DFT results

Q: What does r2SCAN meta-GGA give for Mn₅Ga (Cmmm, no. 65)?
A: The rigidity modulus is 55 GPa and the modulus of elasticity in tension is 134 GPa.

Q: What does HSE06 hybrid DFT give for BaY2O4 (Pnma)?
A: The volume per atom is 15 Å³/atom.

Q: What does r2SCAN meta-GGA give for Cd₃BeS₄ (I4̄2m, no. 121)?
A: The a-axis lattice thermal conductivity at 300 K (r2SCAN, phonon BTE) is 6.72 W m⁻¹ K⁻¹, the BTE-calculated b-direction phonon thermal conductivity κph at 300 K in r2SCAN is 6.72 W m⁻¹ K⁻¹, the lattice thermal conductivity κL in the c direction at 300 K from the phonon BTE with the r2SCAN functional is 5.90 W m⁻¹ K⁻¹, the Λ50 at 300 K (phonon BTE, r2SCAN) is 141.9 nm, the directionally averaged lattice thermal conductivity κl at 300 K for a monoisotopic composition (Peierls–Boltzmann equation, r2SCAN) is 6.64 W m⁻¹ K⁻¹ and the four-phonon contribution to the total scattering rate of heat-carrying phonons at 300 K (BTE, r2SCAN) is 14.5 %.

Task: estimate the HSE06 hybrid DFT result for ordered CuIn₀.₅Al₀.₅Se₂ (I4̄, no. 82).
Answer: calculated minimum direct band gap 1.48 eV and calculated SOC-corrected band gap 1.40 eV

Q: What does r2SCAN meta-GGA give for the (11-22) surface of BaZnGa (P-6m2)?
A: The E_vac − EF is 2.8 eV.

Task: estimate the r2SCAN meta-GGA result for CaAuIn (Pnma).
Answer: volumetric mass density 8.15 g/cc, ΔE vs. competing phases -44 meV/atom, cohesive energy 3.40 eV/atom and electronic DOS g(EF) 0.38 per eV per atom

Q: What does r2SCAN+U give for LaMoO₃ (Pnma, no. 62)?
A: The rigidity modulus is 69 GPa and the modulus of elasticity in tension is 183 GPa.

Task: estimate the Boltzmann equation in r2SCAN result for langasite-type Ba₃Ga₃NbSi₂O₁₄.
Answer: proportion of κL due to wave-like phonon tunnelling at 300 K (Boltzmann equation, r2SCAN) 13.83 %, κL,max/κL,min at 300 K (r2SCAN, BTE) 1.50, 300 K lattice thermal conductivity (LTC) in the lowest-κ direction from r2SCAN Boltzmann transport calculations 2.37 W m⁻¹ K⁻¹, mean relative phonon linewidth at 300 K (r2SCAN) 2.5 % and average lattice thermal conductivity at 300 K from the Boltzmann transport equation with r2SCAN 2.76 W m⁻¹ K⁻¹

Q: What does r2SCAN meta-GGA give for Cr₅Si (Cmmm, no. 65)?
A: The spin polarization P of the electric current (P < 0 for minority spin) is 0.00 %, the smallest principal plasma frequency is 1.25 eV, the ħω_p (largest principal component) is 2.44 eV, the ρλ product is 19.1 10⁻¹⁶ Ω m², the (ρλ)_min (best transport axis) is 14.5 10⁻¹⁶ Ω m² and the ρ × λ (worst-case axis) is 47.0 10⁻¹⁶ Ω m².

Q: What does r2SCAN+rVV10 give for the (001) surface of Sc3Te2Se2 (C2/m)?
A: The surface formation energy is 0.5 J/m^2.

Task: estimate the DFT (PBEsol) result for Zn₂NI (Pnma, no. 62) (temperature: 300).
Answer: κL in the highest-conductivity direction (BTE, PBEsol, 300 K) 1.86 W m⁻¹ K⁻¹, PBEsol-BTE mean phonon thermal conductivity at 300 K neglecting phonon-isotope scattering 1.63 W m⁻¹ K⁻¹, 4ph share of the total scattering rate of heat-carrying phonons in a PBEsol phonon BTE calculation at 300 K 37.0 %, MFP above which phonons contribute half of κL at 300 K from the Boltzmann transport equation with PBEsol 5.2 nm, a-axis lattice thermal conductivity at 300 K (BTE, PBEsol) 1.41 W m⁻¹ K⁻¹ and κL along b at 300 K (BTE, PBEsol) 1.86 W m⁻¹ K⁻¹

Task: estimate the r2SCANh result for BiGaO3 (Pcca).
Answer: calculated minimum direct band gap 3.16 eV, calculated SOC-corrected band gap 2.91 eV, volumetric mass density 7.85 g/cc and ΔE vs. competing phases 19 meV/atom

Task: estimate the r2SCANh, of the electrons alone, at long wavelengths result for Sm₂Zr₂O₇ (Fd3̄m, no. 227).
Answer: optical anisotropy Δn 0.000 and refr. index 2.052

Q: What does Boltzmann equation in r2SCAN give for LiCaMgSiN₃ (C2/m, no. 12)?
A: The proportion of κL due to wave-like phonon tunnelling at 300 K (Boltzmann equation, r2SCAN) is 11.00 %, the κL,max/κL,min at 300 K (r2SCAN, BTE) is 1.37, the κ_lat along the lowest-conductivity axis (T = 300 K, r²SCAN) is 4.56 W m⁻¹ K⁻¹, the ⟨Γ/ω⟩ (phonon BTE, r2SCAN, 300 K) is 2.40 % and the average lattice thermal conductivity at 300 K from the Boltzmann transport equation with r2SCAN is 5.50 W m⁻¹ K⁻¹.

Q: What does r2SCAN meta-GGA give for Ca₂AgSi₃ (Fmmm, no. 69)?
A: The r2SCAN resistivity of a square wire of width 8 nm at 300 K, including any spin-orbit correction is 85.7 uOhm cm, the r2SCAN Drude scattering time τ of electrons at 300 K, including any SOC correction is 28.2 fs, the electrical resistivity due to phonon scattering at 77 K in the Ziman approximation, using r2SCAN with any correction for spin-orbit interaction is 6.33 uOhm cm, the r2SCAN plasma energy including any spin-orbit correction is 1.93 eV, the r2SCAN phonon-limited temperature coefficient of resistivity α at 300 K with any correction for spin-orbit coupling is 0.383 % per K and the resistivity anisotropy ρ_max/ρ_min is 2.38.

Task: estimate the r2SCAN meta-GGA result for Hf₅TaC₆ (C2/m, no. 12).
Answer: rigidity modulus 211 GPa and modulus of elasticity in tension 498 GPa